a-HfO2 slab with 6.7 surface OH per nm², reaction [C5H7O2]* + Ru(EtCp)2 → EtCp* + [C5H7O2]Ru(EtCp)* (Ru(EtCp)2 = bis(ethylcyclopentadienyl)ruthenium) at a full inhibitor layer of acetylacetone (enol) (bound by Hacac + OH* → C5H7O2* + H2O; 3.3 per nm²), less one molecule per cell,, lateral cell area 1.19 nm², under 10 Pa of gas by transition-state theory on optB88-vdW//r2SCAN+rVV10 (remark: not checked against measurements; crowded by its periodic images; from a constrained structure, not a true saddle; one patch of a glass that a learned potential made; the final products' energy is unknown; with estimated vibrations) → log10 of net reaction events per site per second at 150 °C, disregarding competing reactions -49.0, log10 of net reaction events per site per second at 250 °C, disregarding competing reactions -40.0, log10 of net reaction events per site per second at 350 °C, disregarding competing reactions -33.9